According to ωB97X-D3(BJ), the transition state for conversion of BBr3 and CH3SH into BBr2SCH3 and HBr by homogeneous vapor-phase protonolysis (on the singlet surface) has a B-Br distance (breaking bond) of 2.47 Å, a B-Br Mayer bond order (breaking bond) of 0.54, a H-S distance (breaking bond) of 1.65 Å, a H-S Mayer bond order (breaking bond) of 0.43, a B-S distance (forming bond) of 1.89 Å and a B-S Mayer bond order (forming bond) of 1.02.